Calculated properties

| Compound | Symmetry | System | Method | Intragrain lattice thermal conductivity along a for a grain size of 100 nm [W m-1 K-1] | Lattice thermal conductivity along the b axis within a single 100 nm grain [W m-1 K-1] | Lattice thermal conductivity along the c axis within a single 100 nm grain [W m-1 K-1] |
|---|---|---|---|---|---|---|
| orthorhombic Ga$_{2}$Se$_{3}$ | - | temperature: 600 K | r2SCAN+rVV10 | 3.9 | 1.8 | 1.6 |
| orthorhombic Ba$_{2}$ZnS$_{3}$ | Pnma | temperature: 600 K | r2SCAN+rVV10 | 0.92 | 1.1 | 0.80 |
| O3-NaRhO2 | R-3m | at 300 K | r2SCAN | 33 | 33 | 4.6 |
| monoclinic MgTi$_{2}$O$_{5}$ | C2/c | temperature: 600 K | r2SCAN | 3.3 | 3.2 | 4.0 |
| CaCo2F6 | P-31m | at 300 K | r2SCAN+U | 4.9 | 4.9 | 3.6 |
| ZnB2O4 | C2/c | at 300 K | r2SCAN | 5.0 | 6.7 | 11 |
| monoclinic AlIrBr$_{6}$ | C2 | temperature: 300 K | r2SCAN+rVV10 | 4.1 | 3.9 | 0.97 |
| monoclinic Ca$_{3}$IrO$_{6}$ | P2$_{1}$/c | temperature: 600 K | r2SCAN | 1.5 | 1.7 | 1.6 |